Experimentally, Se0.5Te0.5 (alloy, P3121) has an optical gap of 0.75 eV (approximate, nominal composition, optical absorption). HSE06 hybrid DFT predicts that rhombohedral Te$_3$Se$_3$ (R$\bar{3}$) has a theoretical band gap of 1.45 eV.
HSE06 hybrid DFT predicts that monoclinic La$_2$Si$_2$P$_5$H (P2$_1$) has a theoretical band gap of 1.11 eV.
r2SCAN+rVV10 gives InGa2N3 (Cmc21) a theoretical band gap of 1.20 eV.
r2SCAN+rVV10 gives Ga2SnBi2 (I4/mmm) a theoretical band gap of 0.00 eV.
r2SCANh gives GaSiSb (P41212) a theoretical band gap of 1.61 eV.
r2SCAN meta-GGA predicts that trigonal Sr$_2$AlSn$_3$ (P3m1) has a theoretical band gap of 0.00 eV.
HSE06 hybrid DFT gives trigonal Cd$_2$(CN$_2$)F$_2$ (P$\bar{3}$m1) a theoretical band gap of 3.36 eV.
r2SCAN meta-GGA gives tetragonal Ba$_3$LaLu$_2$ScO$_9$ (I4mm) a theoretical band gap of 2.93 eV.
r2SCAN+U gives orthorhombic K$_2$FeGeO$_4$ (C222$_1$) a theoretical band gap of 1.83 eV.
r2SCAN meta-GGA gives monoclinic Co$_2$Ni$_5$Si$_{14}$ (C2/m) a theoretical band gap of 0.00 eV.
Experiment gives HgI2 (tetragonal, P42/nmc) a band gap of 2.13 eV (300 K, direct). HSE06 hybrid DFT gives hexagonal HgI$_2$ (mercury(II) iodide) (P6$_3$/mmc) a theoretical band gap of 1.44 eV.
r2SCAN+U predicts that orthorhombic CuSc$_3$O$_5$ (Pbam) has a theoretical band gap of 1.50 eV.
HSEsol predicts that monoclinic La$_2$YTa$_3$O$_{12}$ (C2/c) has a theoretical band gap of 5.59 eV.
HSE06 hybrid DFT predicts that cubic Cs$_4$SiTe$_4$ (P$\bar{4}$3n) has a theoretical band gap of 2.82 eV.
r2SCAN meta-GGA gives orthorhombic RaGaSi$_5$ (Pnma) a theoretical band gap of 0.00 eV.
HSE06 hybrid DFT predicts that monoclinic Pb$_7$Sb$_2$F$_{20}$ (C2/m) has a theoretical band gap of 5.70 eV.